{"compound": "NbS2", "space_group": "No. 166", "system": "ε_[11-20] = -2%, uniaxial", "method": "HSE06+D3(BJ)", "DOS within ~0.2 eV of E_F [states/eV per atom]": 0.443, "average v_F [10⁵ m/s]": 5.775, "elastic strain energy [meV/atom]": 4.410, "σ (uniaxial, tension positive) [GPa]": -3.827}
{"compound": "Cd2Sn2HgTe5", "space_group": "P-1", "system": "P-1 order with 44% unlike pairs", "method": "r2SCAN meta-GGA", "mean atomic volume [Å3/atom]": 30}
{"compound": "Fe6GaAl5", "space_group": "No. 65", "system": "nonmagnetic calculation", "method": "GGA-PBEsol", "DOS within ~0.4 eV of E_F [states/eV per atom]": 1.387, "ΔE relative to the FM-initialized calculation [meV per Fe atom]": 29.30}
{"compound": "thortveitite (Sc2Si2O7)", "system": "at 7.5 gigapascals", "method": "HSE06 hybrid DFT", "calculated smallest direct gap [eV]": 6.788, "hole effective mass (harmonic mean over directions) [mₑ]": 2.643}